Computed values

Q: What does r²SCAN give for CaMg4Tl2Ge (space group P4/mmm, no. 123)?
A: The calculated VBM–CBM gap is 0.00 eV.